{"compound": "a single Al adatom on bare α-Al2O3(0001)", "method": "HSE06//r²SCAN+rVV10", "remark": "the same calculation in r2SCAN+rVV10 missed its lab check on barriers", "hopping diffusion barrier in the easiest direction [eV]": 0.817}
{"compound": "wurtzite gallium mononitride", "space_group": "P6₃mc, No. 186", "system": "iron–indium complex (Fe_Ga–In_Ga), charge +1, spin 2, about Cs symmetry, nucleus: In with 4 N at 2.09 to 2.16 Å, part of the defect, 3.2 Å from the atom with the most spin", "method": "PBEsol on HSE06 geometries", "quadrupole coupling eQVzz/h of ¹¹⁵In [MHz]": 142, "net spin on the atom (in its Voronoi cell) [electrons]": 0.007}